DFT results

r2SCAN meta-GGA gives TcNb9Hf2 (space group C2/m) an average volume per atom of 18.2 Å3/atom. r2SCAN meta-GGA predicts that Y4ON3 (space group R-3m) has an average volume per atom of 14.4 Å3/atom.